Calculated properties

[HSE06] N dangling bond (backed by two Si) with added H near the interface of Si3N4 on the polar faces of GaN, depth 2.7 Å in a-Si3N4 from interface 1 with the Ga face (0001) of GaN (remark: one site in one model; a lower structure may be missing; not checked against measurements): H binding energy (positive if bound) relative to interstitial H 1.8 Å into amorphous Si3N4, Fermi level at mid-gap of GaN = 0.31 eV, E_b,H (positive if bound) w.r.t. interstitial H 1.8 Å into amorphous Si3N4 at E_F = E_C(GaN) = 0.31 eV